First-principles data

Compound, Space group, System, Theory, Remark, Result
AuOY (100), P4/nmm, slab thickness = 7.6 Å, r2SCAN, -, specific surface energy 1.04 J/m^2
Fe2C, -, "(010) film, about 10 Å thick", HSE06, doubtful, workfunction 4.64 eV
MgY4In3, I4/mmm, "(100) surface, 10.5 Å film", HSE06, -, workfunction 3.71 eV
Mn5Nb4Zr (101), P4/mmm, slab thickness = 9.0 Å, HSE12s, "doubtful: the cells may be in different spin or electronic states, so their differences needn't come from the stated change", net spin moment 0.70 Bohr magnetons per atom
Mg3Pt7, C2/m, -, r2SCAN, -, formation enthalpy -0.66 eV per atom
Hf2S3Se3Zr, P31m, -, optB86b-vdW, doubtful: it includes the strain energy of another functional's geometry, formation enthalpy -1.55 eV per atom
YZr3, P6_3/mmc, -, vdW-DF2, -, electronic density of states near the Fermi level (within about 0.2 eV) 0.964 states/eV per atom
GeO5SnSr, C2/c, "Bi_Ge center, 1 in every 4 substituted", HLE17, -, net spin magnetic moment per cell 1 μB; largest local spin magnetic moment μ_spin 0.217 μB